DFT results

With LAK, we obtain for a neutral Sc-site vacancy (V_Sc) in ScPt5P (space group No. 123) (28-atom cell) a DOS within ~0.4 eV of EF of 0.344 states/eV per atom.

With PBEsol, we obtain for the (100) surface plane of CeCu2Si2 (space group No. 139) (4.0 Å film) a DOS within ~0.2 eV of EF of 3.015 states/eV per atom.